DFT results

According to r2SCAN on r2SCAN+rVV10 geometries, a surface O atom (bonded to 2 H and Al; donating 2 H bonds to O; level with the adsorbate-free surface's top heavy atom; one of 2 alike) beside reacted SiH2Cl2 (split into ClH2Si (on O) and Cl (with no bond to the surface)) on AlN(0001), with OH on three in four of the top Al atoms and H2O on the rest (coverage 1.00 per nm²) (remark: the slab has an unscreened polarization field; the surface is metastable, as it has a lower form; other products may be lower) has an initial-state Bader charge of O (no core hole) of -1.45 e, a Bader charge of O with the core hole (hole charge included) of -0.91 e and a range (max − min) of O 1s shifts over like atoms in the initial-state approximation of 0.23 eV.
At the r2SCAN level, an O atom (bonded to 3 In and 1 Zn; 2.98 Å from the defect) at an O vacancy holding one H (charge +1; as H on metal; the missing O was bonded to 1 In and 2 Ga; nearest metals Ga at 1.9 Å, Ga at 2.2 Å, In at 2.8 Å, In at 3.4 Å and In at 3.5 Å) in amorphous phase of In-Ga-Zn-O with 3:1:1 cation stoichiometry (remark: such values missed their lab check; a learned potential made the glass) shows a ¹⁷O quadrupole coupling constant (C_Q) of 3.81 MHz and a quadrupole asymmetry parameter η of 0.11.
According to HSE06 on r2SCAN geometries, an O atom (bonded to 4 In; 3.07 Å from the defect) at an O vacancy with one H 4.0 Å away (charge -1; as H on metal; the missing O was bonded to 4 In; the metals nearest to the vacant site are In at 1.7 Å, In at 1.9 Å, In at 2.0 Å, Zn at 3.7 Å and Ga at 3.8 Å) in amorphous phase of In-Ga-Zn-O with 4:1:1 cation stoichiometry (remark: such values missed their lab check; a learned potential made the glass; metals trap two of the electrons, and in HSE06 such forms are almost never as stable as charge +1) has a ¹⁷O quadrupole coupling constant (C_Q) of 2.54 MHz.
According to rev-vdW-DF2, RuCl2(CO)3 adsorbed on Al/Ru-terminated RuAl(110) has a ΔZPE_ads of -0.06 eV, a net Bader charge of the adsorbate of -2.16 e, a Δφ on adsorption at 1.01 nm² per adsorbate of 0.42 eV and a highest adsorbate normal-mode frequency (harmonic approximation) of 2014 1/cm.
According to HSE06, F on N's site with added H near the interface of Al2O3 on GaN(0001) (at a depth of 6.2 Å in GaN, measured from interface 1 between its Ga face (0001) and Al$_{2}$O$_{3}$) (remark: one site in one model) has a net spin magnetic moment in charge state +3 of 0.00 μB.
According to r2SCAN, AuSn (P63/mmc) (NiAs-type structure, in shear on (10-10) along [-12-10], other stresses relaxed) has a length of the most stretched Au–Sn bond at 17.5% shear strain of 2.918 Å, a length of the most stretched Au–Sn bond at 21% shear strain of 2.939 Å, a length of the most stretched Au–Sn bond at 24.5% shear strain of 2.969 Å and a length of the most stretched Au–Sn bond at 28% shear strain of 3.002 Å.
According to r2SCAN on r2SCAN+rVV10 geometries, a Cl atom (bonded to 2 Hf of the surface) of reacted WCl6 (split into Cl5W (on Hf and O) and Cl (on Hf)) on clean monoclinic HfO$_{2}$($\bar{1}$11) slab (coverage 0.76 × 10¹⁴ cm⁻²) (remark: other products may be lower) has an initial-state Bader charge of Cl (no core hole) of -0.67 e, a Bader charge of Cl with the core hole (hole charge included) of 0.03 e and a number of electrons gained by the adsorbate on core-hole formation from Bader analysis, which overestimates the charge transfer of 0.16.
At the RPBE on rescaled r2SCAN geometries level, one carbon atom introduced into the amorphous Ta$_{50}$C$_{25}$N$_{25}$ structure (zero-point energy omitted, average of the model structures) (remark: not checked against measurements; one hop may have a higher saddle; exchange with the host's own atoms wasn't searched, and may be easier; for H in metallic glasses such barriers are mostly above the measured ones; a learned potential made the glass) shows a Q$_{perm}$ per atom, from diamond of 2.71 eV.
According to PBEsol ΔSCF on r2SCAN geometries, Al on La's site next to Al on La's site in hexagonal La2O3 (P-3m1) (charge 0, atom: O with 2 Al at 1.81 to 1.86 Å and 2 La at 2.56 to 2.57 Å, 1.8 Å from the defect) (remark: such values missed their lab check) has a ΔE$_{B}$(O 1s) relative to the same site in the perfect lattice of 1.17 eV and a ΔE$_{B}$(O 1s) relative to the perfect-crystal O site average of 1.29 eV.
At the r2SCAN level, sulfur-doped 4H-SiC (P6_3mc) containing 3.0×10²¹ cm⁻³ of substitutional S_Si (6.25% of that sublattice) (ordered neutral k-site dopants, 4 C neighbors, undoped-host lattice (r2SCAN), site sym. m, w/o SOC) (remark: not checked against measurements) shows a calculated average in-gap impurity band energy relative to the VBM of 1.43 eV, a calculated E$_{min}$ − E$_{VBM}$ for the impurity band in the gap of 0.43 eV, a calculated upper edge of the dopant-induced band in the gap with respect to the valence-band maximum of 1.92 eV, a proportion of in-gap impurity band states occupied by electrons of 100 %, a S character of the in-gap impurity band of 28 % and a contribution of the atoms neighboring S to the in-gap impurity band of 43 %.
According to r2SCAN with semicore states, an In atom (bonded to 6 O at 2.07 to 2.49 Å) in amorphous In-Ga mixed oxide with a molar In-to-Ga ratio of 2:1 (defect-free, melt-quenched sample 4) (remark: such values missed their lab check, which had only other elements; a learned potential made the glass) has an indium-115 quadrupolar coupling C_Q of -242 MHz.
According to HSE06, an As vacancy in the interfacial region of pseudomorphic Al$_{0.25}$Ga$_{0.75}$As on GaAs(001) (depth in Al$_{0.25}$Ga$_{0.75}$As = 7.8 Å relative to interface 2, first-shell neighbours 1×Al, 3×Ga) (remark: one site in one model; a metastable level; this method missed its lab check) has an ε$_{vert}$(+3→+2) − E$_{VBM}$(GaAs) of 0.39 eV, an energy gained by relaxing the defect in charge state +2 from the geometry of charge state +3 of 0.38 eV and a ΔQ = (Σ m$_{i}$ ΔR_i²)^½ between charge states +3 and +2 of 4.6 amu^½ Å.
According to HSE06 on r2SCAN geometries, an O atom (bonded to 3 In and 1 Ga; 2.72 Å from the defect) at interstitial H (charge -1; as a hydroxyl; nearest metals Ga at 2.3 Å, Ga at 2.5 Å, In at 2.6 Å, In at 3.1 Å and In at 3.2 Å) in amorphous phase of In-Ga-Zn-O with 3:2:1 cation stoichiometry (remark: such values missed their lab check; a learned potential made the glass; metals trap two of the electrons, and in HSE06 such forms are almost never as stable as charge +1; includes a lasting rearrangement of the glass) has a ¹⁷O quadrupole coupling constant (C_Q) of 2.61 MHz.
At the r2SCAN+rVV10 level, antipolar o-Hf$_{0.5}$Zr$_{0.5}$O$_{2}$ (Pbca) with 6.25% of cation sites occupied by La and 6.25% by Ta (coherent with the (001) plane of the polar phase at -2% biaxial strain, in its own most stable orientation, one SQS supercell (Hf$_{14}$Zr$_{14}$La$_{2}$Ta$_{2}$O$_{64}$)) shows a mean q$_{B}$(La) of 2.15 e, a mean q$_{B}$(Hf) of 2.73 e, a mean q$_{B}$(Zr) of 2.69 e, a mean q$_{B}$(Ta) of 3.04 e and a mean q$_{B}$(O) of -1.35 e.
At the RPBE//r2SCAN+rVV10 level, the reaction NH3(g) + CH3* → NH2* + CH4(g) (exchange with a surface group; the molecule's H atom bonds to the surface group's C atom, and the rest of the molecule stays on the surface) at a surface Al atom next to Ga on H-precovered GaN(0001), reaction site excepted (fractional H surface coverage 0.75, Ga-H at a neighbouring site, slab supercell with 1.05 nm² surface area per side) (remark: not checked against measurements) shows an energy barrier measured from the adsorbed state of 1.23 eV, an E$_{TS}$ relative to separated reactants of 0.06 eV and an E$_{a}$,rev (from adsorbed products) of 0.83 eV.
According to optB86b-vdW on r2SCAN geometries, an Ir-on-C substitution (Ir$_{C}$) in CTi (Fm$\bar{3}$m, no. 225) (remark: not checked against measurements) has a dissolution energy of Ir with bulk Ir and diamond as reference states of 5.80 eV.